Simulation summary

With r2SCAN+rVV10 with HSE06 band edges, we obtain for orthorhombic AlInN2(010) [wurtzite (10-10)]/tetragonal HfO2(101), fit 2 a valence-band offset (AlInN2 minus HfO2) of 1.96 eV and a conduction-band offset (AlInN2 minus HfO2) of -1.83 eV.
With r2SCAN+rVV10 with HSE06 band edges, we obtain for cubic TiPtGe(110)/orthorhombic Sr2SnS4(100) a valence-band offset (TiPtGe minus Sr2SnS4) of 1.70 eV and a conduction-band offset (TiPtGe minus Sr2SnS4) of -0.379 eV.
Calculations on orthorhombic AlTaO4(010)/cubic InSb(110) with r2SCAN+rVV10 with HSE06 band edges yield a valence-band offset (AlTaO4 minus InSb) of -2.75 eV and a conduction-band offset (AlTaO4 minus InSb) of 2.14 eV.
Calculations on P63/mmc WSe2(0001) on Fm-3m CaF2(111) with r2SCAN+rVV10 with HSE06 band edges yield a valence-band offset (WSe2 minus CaF2) of 4.50 eV and a conduction-band offset (WSe2 minus CaF2) of -3.58 eV.